We ran ωB97M-V/SMD//B3LYP-D4 on the aqueous cleavage of the Si-O bond of SiH(GeH3)2-OH (a cluster model of SiGe) by HF with H3O⁺ (3 further explicit waters, etchant at 1 mol/L, its parts already together, associative path) (remark: this method missed its lab check; the change with temperature is unreliable) and found that its Gibbs energy barrier at 80 °C (largest rise from the reactants or any minimum reached first) is 53.5 kJ/mol and its log10 of the Eyring rate per bond in s⁻¹ (80 °C, 1 mol/L of preassociated etchant) is 4.9.